an isolated pair of neutral Li and Xe atoms, lowest electronic state found, relative to the separate atoms / scalar-relativistic LDA (remark: not checked against measurements) / interaction potential at an internuclear distance of 0.8 Å: 95.89 eV / interaction potential at an internuclear distance of 0.9 Å: 64.79 eV / interaction potential at an internuclear distance of 1 Å: 45.39 eV / interaction potential at an internuclear distance of 1.1 Å: 32.49 eV / interaction potential at an internuclear distance of 1.2 Å: 23.40 eV / interaction potential at an internuclear distance of 1.3 Å: 16.80 eV
isolated neutral V–I atom pair, lowest state found, E(AB) − E(A) − E(B) / scalar-relativistic LDA (remark: not checked against measurements) / interaction potential at an internuclear distance of 1.3 Å: 48.88 eV / interaction potential at an internuclear distance of 1.4 Å: 32.02 eV / interaction potential at an internuclear distance of 1.5 Å: 20.28 eV / interaction potential at an internuclear distance of 1.6 Å: 12.23 eV / interaction potential at an internuclear distance of 1.8 Å: 2.953 eV / interaction potential at an internuclear distance of 2 Å: -1.399 eV
an isolated pair of neutral Co and Hf atoms, lowest electronic state found, relative to the separate atoms / scalar-relativistic MP2 (remark: not checked against measurements) / interaction potential at an internuclear distance of 0.3 Å: 10609.8 eV / interaction potential at an internuclear distance of 0.35 Å: 7019.7 eV / interaction potential at an internuclear distance of 0.4 Å: 4727.6 eV / interaction potential at an internuclear distance of 0.8 Å: 369.4 eV / interaction potential at an internuclear distance of 0.9 Å: 207.4 eV
an isolated pair of neutral Nb and Bi atoms, lowest electronic state found, relative to the separate atoms / scalar-relativistic r²SCAN (remark: not checked against measurements) / interaction potential at an internuclear distance of 0.9 Å: 471.0 eV / interaction potential at an internuclear distance of 1 Å: 301.0 eV
isolated neutral Li–Y atom pair, lowest state found, E(AB) − E(A) − E(B) / scalar-relativistic r²SCAN (remark: not checked against measurements) / interaction potential at an internuclear distance of 0.35 Å: 752.3 eV / interaction potential at an internuclear distance of 0.4 Å: 547.3 eV / interaction potential at an internuclear distance of 0.45 Å: 402.7 eV / interaction potential at an internuclear distance of 0.5 Å: 300.7 eV / interaction potential at an internuclear distance of 0.6 Å: 176.8 eV / interaction potential at an internuclear distance of 0.7 Å: 111.0 eV
isolated neutral Ti–Lu atom pair, lowest state found, E(AB) − E(A) − E(B) / scalar-relativistic ωB97M-V (remark: not checked against measurements) / interaction potential at an internuclear distance of 0.3 Å: 8798.0 eV / interaction potential at an internuclear distance of 0.35 Å: 5853.9 eV / interaction potential at an internuclear distance of 0.4 Å: 3991.3 eV / interaction potential at an internuclear distance of 0.45 Å: 2768.7 eV / interaction potential at an internuclear distance of 0.5 Å: 1969.0 eV / interaction potential at an internuclear distance of 0.6 Å: 1068.0 eV
isolated neutral Rh–Ag atom pair, lowest state found, E(AB) − E(A) − E(B) / scalar-relativistic PBE0 (remark: not checked against measurements) / interaction potential at an internuclear distance of 2.4 Å: -1.457 eV
isolated neutral O–Ca atom pair, lowest state found, E(AB) − E(A) − E(B) / scalar-relativistic MP2 (remark: not checked against measurements) / interaction potential at an internuclear distance of 0.35 Å: 1031.4 eV / interaction potential at an internuclear distance of 0.4 Å: 752.3 eV / interaction potential at an internuclear distance of 0.45 Å: 565.7 eV / interaction potential at an internuclear distance of 0.5 Å: 427.8 eV / interaction potential at an internuclear distance of 0.6 Å: 238.2 eV / interaction potential at an internuclear distance of 0.7 Å: 131.2 eV
isolated neutral K–Tc atom pair, lowest state found, E(AB) − E(A) − E(B) / scalar-relativistic Hartree-Fock (remark: not checked against measurements) / interaction potential at an internuclear distance of 0.6 Å: 849.6 eV / interaction potential at an internuclear distance of 0.7 Å: 518.0 eV / interaction potential at an internuclear distance of 0.8 Å: 316.4 eV / interaction potential at an internuclear distance of 0.9 Å: 194.8 eV / interaction potential at an internuclear distance of 1 Å: 125.6 eV / interaction potential at an internuclear distance of 1.1 Å: 83.91 eV
isolated neutral Rb–Ag atom pair, lowest state found, E(AB) − E(A) − E(B) / scalar-relativistic ωB97M-V (remark: not checked against measurements) / interaction potential at an internuclear distance of 0.7 Å: 867.8 eV / interaction potential at an internuclear distance of 0.8 Å: 530.7 eV / interaction potential at an internuclear distance of 0.9 Å: 322.9 eV / interaction potential at an internuclear distance of 1 Å: 199.5 eV / interaction potential at an internuclear distance of 1.1 Å: 126.4 eV / interaction potential at an internuclear distance of 1.2 Å: 81.89 eV
an isolated pair of neutral Sr and W atoms, lowest electronic state found, relative to the separate atoms / scalar-relativistic ωB97M-V (remark: not checked against measurements; lacks spin-orbit coupling, which matters here) / interaction potential at an internuclear distance of 1.1 Å: 145.2 eV / interaction potential at an internuclear distance of 1.2 Å: 93.99 eV / interaction potential at an internuclear distance of 1.3 Å: 61.70 eV / interaction potential at an internuclear distance of 1.4 Å: 40.28 eV / interaction potential at an internuclear distance of 1.5 Å: 26.01 eV / interaction potential at an internuclear distance of 1.6 Å: 16.69 eV
an isolated pair of neutral Na and I atoms, lowest electronic state found, relative to the separate atoms / scalar-relativistic MP2 (remark: not checked against measurements) / interaction potential at an internuclear distance of 1.2 Å: 43.32 eV / interaction potential at an internuclear distance of 1.3 Å: 29.61 eV / interaction potential at an internuclear distance of 1.4 Å: 20.46 eV / interaction potential at an internuclear distance of 1.5 Å: 14.01 eV / interaction potential at an internuclear distance of 1.6 Å: 9.260 eV / interaction potential at an internuclear distance of 1.8 Å: 3.008 eV
isolated neutral He–Hf atom pair, lowest state found, E(AB) − E(A) − E(B) / scalar-relativistic MP2 (remark: not checked against measurements) / interaction potential at an internuclear distance of 0.35 Å: 654.6 eV / interaction potential at an internuclear distance of 0.4 Å: 462.3 eV / interaction potential at an internuclear distance of 0.45 Å: 333.1 eV / interaction potential at an internuclear distance of 0.5 Å: 243.9 eV
an isolated pair of neutral F and Ar atoms, lowest electronic state found, relative to the separate atoms / scalar-relativistic LDA (remark: not checked against measurements) / interaction potential at an internuclear distance of 0.8 Å: 79.91 eV / interaction potential at an internuclear distance of 0.9 Å: 46.66 eV / interaction potential at an internuclear distance of 1 Å: 28.05 eV / interaction potential at an internuclear distance of 1.1 Å: 17.44 eV / interaction potential at an internuclear distance of 1.2 Å: 11.17 eV / interaction potential at an internuclear distance of 1.3 Å: 7.201 eV
isolated neutral C–Sr atom pair, lowest state found, E(AB) − E(A) − E(B) / scalar-relativistic r²SCAN (remark: not checked against measurements) / interaction potential at an internuclear distance of 0.4 Å: 953.4 eV / interaction potential at an internuclear distance of 0.45 Å: 691.0 eV / interaction potential at an internuclear distance of 0.5 Å: 513.5 eV / interaction potential at an internuclear distance of 0.6 Å: 301.6 eV / interaction potential at an internuclear distance of 0.7 Å: 184.6 eV / interaction potential at an internuclear distance of 0.8 Å: 112.7 eV
isolated neutral Ti–Sb atom pair, lowest state found, E(AB) − E(A) − E(B) / scalar-relativistic LDA (remark: not checked against measurements) / interaction potential at an internuclear distance of 0.25 Å: 11389.2 eV / interaction potential at an internuclear distance of 0.3 Å: 7351.4 eV / interaction potential at an internuclear distance of 0.35 Å: 4951.9 eV / interaction potential at an internuclear distance of 0.4 Å: 3469.3 eV / interaction potential at an internuclear distance of 0.45 Å: 2515.1 eV / interaction potential at an internuclear distance of 0.5 Å: 1872.2 eV
isolated neutral Ti–Cs atom pair, lowest state found, E(AB) − E(A) − E(B) / scalar-relativistic r²SCAN (remark: not checked against measurements) / interaction potential at an internuclear distance of 0.7 Å: 643.9 eV / interaction potential at an internuclear distance of 0.8 Å: 410.0 eV / interaction potential at an internuclear distance of 0.9 Å: 273.1 eV
isolated neutral S–Ir atom pair, lowest state found, E(AB) − E(A) − E(B) / scalar-relativistic r²SCAN (remark: not checked against measurements) / interaction potential at an internuclear distance of 0.7 Å: 556.5 eV / interaction potential at an internuclear distance of 0.8 Å: 337.1 eV / interaction potential at an internuclear distance of 0.9 Å: 204.7 eV
isolated neutral Co–Mo atom pair, lowest state found, E(AB) − E(A) − E(B) / scalar-relativistic PBE0 (remark: not checked against measurements) / interaction potential at an internuclear distance of 0.25 Å: 11462.3 eV / interaction potential at an internuclear distance of 0.3 Å: 7389.7 eV / interaction potential at an internuclear distance of 0.35 Å: 4943.2 eV / interaction potential at an internuclear distance of 0.4 Å: 3443.3 eV / interaction potential at an internuclear distance of 0.45 Å: 2453.7 eV / interaction potential at an internuclear distance of 0.5 Å: 1792.4 eV
an isolated pair of neutral Cd and Hg atoms, lowest electronic state found, relative to the separate atoms / scalar-relativistic r²SCAN (remark: not checked against measurements) / interaction potential at an internuclear distance of 0.4 Å: 8444.6 eV / interaction potential at an internuclear distance of 0.45 Å: 5892.0 eV / interaction potential at an internuclear distance of 0.5 Å: 4248.8 eV / interaction potential at an internuclear distance of 0.6 Å: 2371.0 eV / interaction potential at an internuclear distance of 0.7 Å: 1370.9 eV / interaction potential at an internuclear distance of 0.8 Å: 814.1 eV
isolated neutral Rh–Re atom pair, lowest state found, E(AB) − E(A) − E(B) / scalar-relativistic Hartree-Fock (remark: not checked against measurements) / interaction potential at an internuclear distance of 0.9 Å: 395.0 eV / interaction potential at an internuclear distance of 1 Å: 236.8 eV
an isolated pair of neutral In and Lu atoms, lowest electronic state found, relative to the separate atoms / scalar-relativistic PBE0 (remark: not checked against measurements) / interaction potential at an internuclear distance of 1.5 Å: 33.69 eV / interaction potential at an internuclear distance of 1.6 Å: 22.95 eV / interaction potential at an internuclear distance of 1.8 Å: 10.63 eV / interaction potential at an internuclear distance of 2 Å: 4.454 eV / interaction potential at an internuclear distance of 2.2 Å: 1.245 eV / interaction potential at an internuclear distance of 2.4 Å: -0.413 eV
isolated neutral O–Xe atom pair, lowest state found, E(AB) − E(A) − E(B) / scalar-relativistic Hartree-Fock (remark: not checked against measurements) / interaction potential at an internuclear distance of 1.1 Å: 46.47 eV / interaction potential at an internuclear distance of 1.2 Å: 28.02 eV / interaction potential at an internuclear distance of 1.3 Å: 16.97 eV / interaction potential at an internuclear distance of 1.4 Å: 10.50 eV / interaction potential at an internuclear distance of 1.5 Å: 6.823 eV / interaction potential at an internuclear distance of 1.6 Å: 4.831 eV
isolated neutral Ge–Se atom pair, lowest state found, E(AB) − E(A) − E(B) / scalar-relativistic LDA (remark: not checked against measurements) / interaction potential at an internuclear distance of 0.25 Å: 10988.2 eV / interaction potential at an internuclear distance of 0.3 Å: 7157.6 eV / interaction potential at an internuclear distance of 0.35 Å: 4741.7 eV / interaction potential at an internuclear distance of 0.4 Å: 3294.5 eV / interaction potential at an internuclear distance of 0.45 Å: 2360.8 eV / interaction potential at an internuclear distance of 0.5 Å: 1715.1 eV